PBEsol ΔSCF on r2SCAN+rVV10 geometries run on hydroxylated m-HfO2(-111) slab with 2.3 singly coordinated and 2.3 bridge-bonded OH groups per nm² of surface, C atom (in C13H17Hf; bonded to H, 2 C and Hf; one of 8 alike) of the adsorbed product of the step O-H* + Hf(MeCp)2Me(OMe) → O-Hf(MeCp)2Me* + MeOH, adsorbate coverage of 0.76 per nm² (remark: its lab check passed, but had no case like this; the product may have lower forms) finished: core-level C 1s binding energy (from the vacuum level of the adsorbate-free surface, calibrated to one measured line) = 289.54 eV
r2SCAN run on In-Ga-Zn oxide (amorphous, 2:1:1 metal atomic ratio), 10 O atoms (those within 4 Å of the defect) at interstitial H (charge -1; as H on metal; nearest metals Zn at 1.6 Å, In at 2.0 Å, In at 2.4 Å, Zn at 2.8 Å and Ga at 3.7 Å) (remark: not checked against measurements; a learned potential made the glass; usually not the lowest form at this charge; includes a lasting rearrangement of the glass; without the cell's charged background, about 0.2 eV higher per unit of positive charge) finished: mean initial-state O 1s binding-energy shift (relative to the same atoms without the defect) = -0.05 eV
ωB97M-V//ωB97X-D3(BJ) run on gas-phase ion-pair formation e⁻ + MoCl4(NEtMe) → MoCl4⁻ + NEtMe⁺ (rearranged) + e⁻ (remark: not checked against measurements; far from the other functionals) finished: thermochemical threshold energy at 0 K = 3.97 eV
r2SCAN ΔSCF run on In-Ga-Zn oxide (amorphous, 5:1:3 metal atomic ratio), O atom (neighbours In at 2.03 Å (which has 5 O), In at 2.17 Å (5 O), In at 2.36 Å (7 O), In at 2.38 Å (5 O); 1.8 Å from the defect) at an O vacancy holding one H (charge -1; as H on metal; the missing O was bonded to 3 In and 1 Zn; nearest metals In at 1.7 Å, Zn at 2.1 Å, In at 2.5 Å, In at 2.6 Å and In at 3.4 Å) (remark: not checked against measurements; a learned potential made the glass; it may ionize in a larger cell; metals trap two of the electrons, and in HSE06 such forms are almost never as stable as charge +1; without the cell's charged background, about 0.2 eV higher per unit of positive charge) finished: core-level O 1s binding-energy shift (relative to its element's mean in the defect-free film) = -0.88 eV
r2SCAN run on a-Ga-Zn-O (cation ratio Ga:Zn = 1:2), Zn atom (bonded to 4 O; 3.54 Å from the defect) at interstitial H (charge -1; as H on metal; nearest metals Ga at 1.5 Å, Zn at 2.2 Å, Zn at 2.3 Å, Zn at 2.9 Å and Zn at 3.4 Å) (remark: such values missed their lab check; a learned potential made the glass; usually not the lowest form at this charge) finished: quadrupole coupling C_Q of ⁶⁷Zn = 22.3 MHz, field-gradient asymmetry η = 0.63
r2SCAN (VASP) run on silicon carbide (space group P6_3mc), substitutional V on the Si site at the (3,1) single Shockley stacking fault on the (0001) plane, 4H structure, Zhdanov symbol written toward the silicon face, +1 charge state, energy zero at its cubic site in the bulk on the lower-energy side of the polar stacking fault (remark: not checked against measurements; uncertain by about 0.005 eV from the potential step across the fault) finished: site energy (0.9 Å from the fault's middle towards the anion face, in cubic stacking) = 0.041 eV, site energy (1.6 Å from the fault's middle towards the cation face, in hexagonal stacking) = 0.058 eV, site energy (3.5 Å from the fault's middle towards the anion face, in cubic stacking) = 0.005 eV, site energy (4.1 Å from the fault's middle towards the cation face, in hexagonal stacking) = 0.029 eV, site energy (14.2 Å from the fault's middle towards the cation face, in hexagonal stacking) = 0.024 eV
non-spin-polarized r2SCAN+rVV10//rev-vdW-DF2 in VASP run on reaction MoOCl4* → MoOCl3* + Cl* on β-Mo2N(001) (remark: the same calculation in rev-vdW-DF2 missed its lab check; these minima needn't be the lowest) finished: forward barrier from the local minimum just before the transition state = 0.129 eV, reverse barrier from the local minimum just after the transition state = 0.222 eV
optB88-vdW//rev-vdW-DF2 run on the reaction Al(CH3)3* → Al(CH3)2* + CH3* on Mo(111) (remark: this method puts whole depositions too far uphill) finished: reaction energy (each species adsorbed separately) = 0.05 eV
HSE06 run on zinc-blende gallium(III) arsenide, interstitial W atom (W_i), lowest-energy configuration for each charge state finished: isotropic principal value of the elastic dipole (positive if it expands the crystal) (charge 0) = 2.8 eV
r2SCAN run on amorphous In-Ga-Zn oxide (In:Ga:Zn = 2:1:3), O atom (bonded to 3 In; to 4 In without the defect; 2.44 Å from the defect) at interstitial H (charge -1; as H on metal; nearest metals In at 1.8 Å, In at 2.5 Å, In at 2.9 Å, In at 3.2 Å and Zn at 3.3 Å) (remark: not checked against measurements; a learned potential made the glass; usually not the lowest form at this charge; without the cell's charged background, about 0.2 eV higher per unit of positive charge; with the core hole its sign may differ) finished: initial-state O 1s binding-energy shift (relative to its element's mean in the defect-free film) = -0.45 eV, initial-state O 1s binding-energy shift (relative to the same atom without the defect) = -0.61 eV
r2SCAN+rVV10 run on bare TiN(100), reaction C6H18NSi2* + H2 → SiMe3(NHSiMe3) + H* at a full inhibitor layer of hexamethyldisilazane (bound by SiMe3(NHSiMe3) → Si2C6H18N* + ½ H2; 1.7 per nm²), 1.78 nm² cell finished: H-N distance at the transition state (a bond that the reaction forms) = 1.42 Å, H-H distance at the transition state (a bond that the reaction breaks) = 0.97 Å, C-Ti distance at the transition state (a bond that the reaction breaks, shorter of two) = 2.67 Å, C-Ti distance at the transition state (a bond that the reaction breaks, longer of two) = 2.74 Å, N-Ti distance at the transition state (a bond that the reaction breaks) = 2.33 Å, lower bound on the transition state's imaginary frequency = 927 cm-1
r2SCAN-D4//ωB97X-D3(BJ) run on H⁻ production by DEA to gas-phase AlH(SH) with Al(SH) as the neutral fragment (remark: not checked against measurements) finished: thermochemical threshold energy at 0 K = 1.35 eV
optB88-vdW//r2SCAN+rVV10 run on bare W(110) slab, reaction [C5H7O2]* + Mo(PhEt)2 → [C5H7O2]Mo(PhEt)* + PhEt (Mo(PhEt)2 = bis(ethylbenzene)molybdenum) at a full inhibitor layer of acetylacetone (enol) (bound by Hacac → C5H7O2* + ½ H2; 2.7 per nm²), 1.48 nm² surface unit cell (remark: not checked against measurements) finished: reaction energy (from the separated reactants to the separated products) = 1.56 eV
PBE0-D3(BJ)//ωB97X-D3(BJ) run on H-loss channel forming VH⁻ in DEA to gaseous VH2 (remark: not checked against measurements) finished: thermochemical threshold energy at 0 K = 1.87 eV
HSE06 on r2SCAN+rVV10 geometries run on theta-Al2O3 (100) slab model (space group C2/m, 2 cation layers, no substrate), pristine surface, indexed using lattice parameters 11.8, 2.9 and 5.6 Å (remark: not checked against measurements; the k-mesh can miss a band edge) finished: ionisation energy (mean of both faces) = 8.16 eV, electron affinity (mean of both faces) = 1.98 eV, calculated band gap (counting any surface states) = 6.18 eV
RPBE//r2SCAN+rVV10 run on amorphous Si3N4 surface with 4.3 F/nm² and 4.3 NH/nm², etch step (*N)3SiF + COF2(g) → (*N)2SiF2 + *N(COF) (COF2 breaking the Si-N back bond), cleavage of the 1.77 Å bond of the Si initially coordinated by F at 1.58 Å and N at 1.73, 1.77 and 1.80 Å, cell area 1.16 nm² (remark: not checked against measurements; its edge-sharing tetrahedra may be unusually reactive; one patch of a glass that a learned potential made; one site of one small amorphous model; the surface is metastable, as it has a lower form) finished: reaction energy (from the separated reactants to the product) = -0.30 eV
B2GP-PLYP-D3(BJ)//ωB97X-D3(BJ) run on gas-phase dissociative ionization e⁻ + i-C3F7I → i-C3F7 + I⁺ + 2 e⁻, parent molecule: heptafluoro-2-iodopropane (remark: this method's mean absolute error is over its lab check's limit) finished: thermochemical threshold energy at 0 K = 12.34 eV
B2GP-PLYP-D3(BJ)//ωB97X-D3(BJ) run on the gas-phase dissociation SnMeI2 → SnMeI + I (remark: not checked against measurements) finished: bond dissociation energy at 0 K = 1.45 eV
r2SCAN-D4//PBE0-D3(BJ) run on the gas-phase reaction SiF4 + NH3 → SiF3(NH2) + HF finished: reaction enthalpy at 298 K = 69.1 kJ/mol
optB88-vdW//rev-vdW-DF2 run on AlI3 adsorbed on Al-terminated θ-CuAl2(001) precovered with 15.7 Al per nm², 1.46 nm² cell (remark: the same calculation in rev-vdW-DF2 missed its lab check on clean surfaces; an adsorbed state may be short-lived) finished: adsorption energy (negative if bound) = -1.98 eV, change in adsorption energy from the clean surface (positive if weaker) = 0.29 eV
HSE06 on r2SCAN+rVV10 geometries run on wurtzite GaN with Mg on 12.5% of the cation sites and Ti on 12.5% of the cation sites, stress-free, one quasi-random Ga36Mg6Ti6N48 cell, uniform polarization reversal through the layered hexagonal structure (remark: not checked against measurements) finished: switching barrier = 300.7 meV per formula unit
RPBE on rescaled r2SCAN geometries run on nickel monoaluminide (space group Pm-3m), freestanding (110) thin film (t = 1.21 nm), thickness: 6 atomic layers, top-side adsorbate: ordered O at 8.6 atoms/nm², temperature: 300 K, transport direction: [1-10] (remark: not checked against measurements) finished: ballistic conductance per width (Fermi level shifted by -0.2 eV) = 8.07 G₀/nm, ballistic conductance per width (Fermi level shifted by -0.1 eV) = 7.90 G₀/nm, ballistic conductance per width (Fermi level shifted by +0.1 eV) = 8.26 G₀/nm, ballistic conductance per width (Fermi level shifted by +0.2 eV) = 8.90 G₀/nm
r2SCAN + SOC + Boltzmann transport with a constant mean free path run on Rh3Bi2S2 (space group C2/m), r2SCAN-optimized geometry, lattice parameters a > b > c (remark: the same calculation in r2SCAN missed its lab check; a component's sign depends on the scattering that is assumed; so anisotropic that a polycrystal's value can lie far from the mean) finished: ordinary weak-field Hall coefficient at 295 K (negative if electron-like) (averaged over directions) = 3.10 ×10⁻¹⁰ m³/C
r2SCAN+rVV10 run on one Re atom on free-standing pristine monolayer InSe (remark: not checked against measurements; may not be converged) finished: barrier to pass through the sheet from its deepest site = 3.25 eV